Computed values

ordered SrRu2GeAs0.5P0.5 in Amm2, +2% biaxial strain in the (100) plane
functional: MACE-MPA-0 (machine-learned potential)
remark: without LO-TO splitting
highest phonon wavenumber at q = 0 (without LO–TO splitting): 338 cm-1